r2SCAN on HSE06 geometries gives Y on Hf's site next to interstitial Li in monoclinic HfO2 [P21/c] (charge +1, spin 1/2, about C1 symmetry, nucleus: O with 3 Hf at 2.03 to 2.18 Å, 2.75 Å from the atom with the most spin) (remark: a lower, rearranged state exists) a local spin population from Voronoi analysis of 0.063 electrons.
DD-PBE0 on HSE06 geometries predicts that a Sc substitutional on Si neighboring F at an interstitial site (Sc$_{Si}$–F$_{i}$) in 4H-silicon carbide [No. 186] (4H polytype, charge -1, spin 1/2, on the quasi-cubic site of Si, about C1 symmetry, nucleus: Sc with 1 F at 2.11 Å and 4 C at 2.11 to 2.26 Å, part of the defect, 2.26 Å from the atom with the most spin) (remark: this charge is never the stable one) has a local spin population from Voronoi analysis of 0.095 electrons.